Calculated properties

| Crystal | Space group | Case | measured | Theory | Calculated band gap [eV] |
|---|---|---|---|---|---|
| CBr₂Se₄ | Pna2₁, #33 | +0.75% uniaxial deformation along [010] | - | DSH | 3.00 |
| Li₂CuPS₄ | Pc, #7 | using the Li₂CuSbS₄ cell parameters | - | HSE06 | 3.30 |
| LaSi2 | I41/amd | on the lattice of YSi2 | unstrained LaSi2 (tetragonal, I41/amd): band gap = 0 eV (a metal, no gap) | r2SCAN | 0.00 |
| L12 Ni₃Fe | Pm3̄m, #221 | ε_biax = +1.5% in the (111) plane | - | HSE06 | 0.00 |
| In3S4 | Cmmm | - | - | vdW-DF-cx | 0.00 |
| Mg2GeO4 | I-42d | - | Mg2GeO4 (spinel, Fd-3m): optical gap = 5.1 eV (film, spectroscopic ellipsometry) | HSE06 | 5.15 |
| Sn₅C₃Ge₂ | P3m1, #156 | +1.12% [11̄00]/[112̄0] shear strain | - | PBEsol | 0.00 |
| L12 PtNi3 | Pm-3m | spins ferromagnetic | - | HSEsol | 0.00 |